{"formula": "ordered Zr0.5Ti0.5Si2", "sg": "F222", "case": "-2.4% uniaxial strain along [100]", "xc": "PET-OMat-S (machine-learned potential)", "E(ε) − E(0) [meV atom⁻¹]": 7.821, "uniaxial stress (tension positive) [GPa]": -6.856}